Computed values

With DFT-LDA, we obtain for HfK₂Cs₂Se₄ in C222 a formation energy of -1.31 eV/atom.

Calculations on MoZrSe₂Te₂ in P2/m with rVV10 yield a formation energy of -0.60 eV/atom.

Calculations on SnIn₂Ti₅ in I4/mmm with OFR2 (remark: doubtful: it includes the strain energy of another functional's geometry) yield a formation energy of -0.28 eV/atom.

With DFT (PBEsol), we obtain for Na₂KCl₃ in P-3m1 a formation energy of -1.87 eV/atom.

With r2SCAN+D4, we obtain for YbCs₂BrCl₃ in Cmcm (remark: doubtful: it includes the strain energy of another functional's geometry) a formation energy of -2.58 eV/atom.

Calculations on Pt₃Pd₃Ge₈ in P2/m with r2SCAN+rVV10 (remark: doubtful: it includes the strain energy of another functional's geometry) yield a formation energy of -0.31 eV/atom.

With WC, we obtain for CrBO₄ in I-4 a formation energy of -2.00 eV/atom.

Calculations on Mo₃CrC₂N₂ in P-6m2 with vdW-DF-cx (remark: doubtful: it includes the strain energy of another functional's geometry) yield a formation energy of -0.53 eV/atom.